With r2SCAN meta-GGA, we obtain for FePd6W [P4/mmm, tetragonal] a first-neighbor distance r(Pd–Pd) of 2.72 Å, a shortest W–Pd bond length of 2.72 Å and a shortest Fe–Pd bond length of 2.75 Å.
With r2SCAN meta-GGA, we obtain for Sc2YZr2 [P4/mbm, tetragonal] a maximum spin moment within an atomic sphere of 0.27 μ_B, a splitting between spin-up and spin-down bands averaged over the top 1 eV of filled states of 0.036 eV, an average spin splitting within 1 eV above the conduction band minimum of 0.039 eV, a maximum current spin polarization of 9 % and a ΔE (lowest non-altermagnetic order minus lowest altermagnetic order) of 4.9 meV per magnetic atom.
Calculations on Co3CrO8 [Cc, monoclinic] with r²SCAN+U yield a per-atom electron population of the occupied Co(3d) states of 6.9, a normalized first moment of the occupied Co 3d projected density of states about the VBM of -3.70 eV, a per-atom electron population of the occupied Cr(3d) states of 3.9, a normalized first moment of the occupied Cr 3d projected density of states about the VBM of -3.09 eV, a per-atom electron population of the occupied O(2p) states of 4.8 and a normalized first moment of the occupied O 2p projected density of states about the VBM of -3.40 eV.
With r²SCAN+rVV10, we obtain for La3GaBr3 [Pm-3m] a lanthanum 5d density of states at the Fermi energy per eV per lanthanum atom of 0.35, a lanthanum 4f density of states at the Fermi energy per eV per lanthanum atom of 0.098, a gallium 4s density of states at the Fermi energy per eV per gallium atom of 0.003, a gallium 4p density of states at the Fermi energy per eV per gallium atom of 0.18 and a bromine 4p density of states at the Fermi energy per eV per bromine atom of 0.006.
Calculations on Bi2Hf3PtZr3 [P-62m, hexagonal] with r2SCAN meta-GGA yield a ħω_p of 3.25 eV, a vF,rms of 4.04 ×10⁵ m/s, an electrical resistivity times electron MFP of 19.2 ×10⁻¹⁶ Ω m², a lowest Drude plasma frequency of 1.52 eV, a Drude plasma energy (maximum over directions) of 5.21 eV and a ρ0λ along the best axis of 7.49 ×10⁻¹⁶ Ω m².
Calculations on Zr6NbIr5 [Cmmm] with r2SCAN meta-GGA yield a width of the hyperbolic frequency range of 0.00 eV and a mean imaginary part of the interband dielectric function from 800 to 2500 nm of 47.
With r2SCAN meta-GGA, we obtain for Y2Cu3Zn4 [Fmmm] a ρ × λ (worst axis) of 22.7 ×10⁻¹⁶ Ω m².
With r²SCAN + spin-orbit coupling, we obtain for C16H13ClO3 [P-1, triclinic] a spin splitting ΔEVB of 0.00 meV, a k-linear spin-splitting coefficient of the valence band of 0.00 eV Å, an energy separation of the spin-split conduction bands of 0.00 meV and a CB spin-splitting coefficient α of 0.00 eV Å.